DFT results

At the r²SCAN+rVV10 level, a K dopant on a Sr site in AuSrP (space group P2_13, No. 198) (1 in 8) (remark: doubtful: it includes the strain energy of another functional's geometry) shows a substitution energy of 1.70 eV.
According to DFT-r2SCAN, a Pb dopant on an In site in In2Se (space group P-3m1, No. 164) (1 in 18) has a substitution energy of 0.26 eV.